First-principles data

At the r2SCAN+rVV10 level, C16H12K2O6 (space group P21/c) shows a nearest-neighbour bond length d(H–C) of 1.08 angstrom, a nearest-neighbour bond length d(C–O) of 1.26 angstrom, a nearest-neighbour spacing d(C–C) of 1.38 angstrom and a nearest-neighbour bond length d(K–O) of 2.62 angstrom.
At the r²SCAN level, La2Cu3Zn4Al (space group P-4m2) shows a nearest-neighbour bond length d(Cu–Zn) of 2.50 angstrom, a nearest-neighbour bond length d(Zn–Al) of 2.54 angstrom and a nearest-neighbour bond length d(La–Cu) of 3.20 angstrom.
At the r²SCAN level, MgAl6O10 (space group Cm) shows a nearest-neighbour bond length d(Al–O) of 1.73 angstrom and a nearest-neighbour bond length d(Mg–O) of 1.88 angstrom.
At the r2SCAN+rVV10 level, NaTa2Te4 (space group C2/m) shows a nearest-neighbour bond length d(Ta–Te) of 2.78 angstrom and a nearest-neighbour bond length d(Na–Te) of 3.14 angstrom.
At the r2SCAN+rVV10 level, RbHIBr (space group Pm) shows a nearest-neighbour bond length d(H–Br) of 1.63 angstrom, a nearest-neighbour bond length d(H–I) of 2.01 angstrom and a nearest-neighbour bond length d(Rb–Br) of 3.55 angstrom.
According to r2SCAN+U, MnSbF4 (space group I41/amd) has a nearest-neighbour bond length d(Mn–F) of 2.06 angstrom and a nearest-neighbour bond length d(Sb–F) of 2.21 angstrom.
At the r2SCAN+rVV10 level, Li2CeThTe4 (space group P2/m) shows a nearest-neighbour bond length d(Li–Te) of 3.01 angstrom, a nearest-neighbour bond length d(Th–Te) of 3.15 angstrom and a nearest-neighbour bond length d(Ce–Te) of 3.19 angstrom.
According to r2SCAN+rVV10, La2YSe3 (space group P-3m1) has a nearest-neighbour bond length d(Y–Se) of 2.89 angstrom and a nearest-neighbour bond length d(La–Se) of 3.01 angstrom.
According to r²SCAN, Li2CuAsO4 (space group Pmn21) has a nearest-neighbour bond length d(As–O) of 1.69 angstrom, a nearest-neighbour bond length d(Li–O) of 1.94 angstrom and a nearest-neighbour bond length d(Cu–O) of 2.00 angstrom.
According to r2SCAN+rVV10, Ba2BiTe4 (space group C2/m) has a nearest-neighbour bond length d(Bi–Te) of 3.12 angstrom and a nearest-neighbour bond length d(Ba–Te) of 3.53 angstrom.
According to r²SCAN, Cs2K2RuO4 (space group C2/m) has a nearest-neighbour bond length d(Ru–O) of 1.89 angstrom, a nearest-neighbour bond length d(K–O) of 2.61 angstrom and a nearest-neighbour bond length d(Cs–O) of 2.98 angstrom.
At the r²SCAN level, PbGa2S4 (space group Fddd) shows a nearest-neighbour bond length d(Ga–S) of 2.25 angstrom and a nearest-neighbour bond length d(Pb–S) of 3.10 angstrom.
At the r²SCAN level, Na4Zr5O12 (space group P-3m1) shows a nearest-neighbour bond length d(Zr–O) of 1.98 angstrom and a nearest-neighbour bond length d(Na–O) of 2.40 angstrom.
According to r²SCAN, Cu3Zn3Te2O12 (space group I213) has a nearest-neighbour bond length d(Cu–O) of 1.92 angstrom, a nearest-neighbour bond length d(Te–O) of 1.93 angstrom and a nearest-neighbour bond length d(Zn–O) of 2.02 angstrom.
At the r²SCAN level, ordered Rb0.75K0.25O2 (space group I-42m) shows a nearest-neighbour spacing d(O–O) of 1.34 angstrom, a nearest-neighbour bond length d(K–O) of 2.74 angstrom and a nearest-neighbour bond length d(Rb–O) of 2.84 angstrom.
At the r2SCAN+rVV10 level, C9H13Cl2NO2 (space group P21) shows a nearest-neighbour bond length d(C–H) of 1.09 angstrom, a nearest-neighbour bond length d(C–O) of 1.21 angstrom, a nearest-neighbour bond length d(C–N) of 1.34 angstrom, a nearest-neighbour spacing d(C–C) of 1.49 angstrom and a nearest-neighbour bond length d(C–Cl) of 1.78 angstrom.